Computed values

1. HfZrO4 [Pc], C on O's site next to W on Hf's site, polar orthorhombic phase, Hf and Zr in alternate (001) planes, charge -1, spin 1/2, on the O site with 1 Hf and 2 Zr at a mean 2.11 Å, about C1 symmetry, nucleus: Zr with 6 O at 2.05 to 2.25 Å and 1 C at 2.22 Å, 3.17 Å from the atom with the most spin: DD-PBE0 on HSE06 geometries (remark: hardly checked against measurements for such a metal; the isotropic part is numerically unsure by about 3 MHz; the isotropic part lacks core polarization) a<sub>iso</sub>(⁹¹Zr) 8.97 MHz
2. monoclinic ZrO<sub>2</sub>, H<sub>i</sub>–Nb<sub>Zr</sub> pair, charge +1, spin 1/2, about C1 symmetry, nucleus: Zr with 7 O at 2.05 to 2.26 Å, 3.54 Å from the atom with the most spin: r²SCAN on HSE06 geometries (remark: hardly checked against measurements for such a metal; the isotropic part is numerically unsure by about 3 MHz; the isotropic part lacks core polarization; in a test radical the isotropic part was over 25% off the all-electron value) a<sub>iso</sub>(⁹¹Zr) -5.33 MHz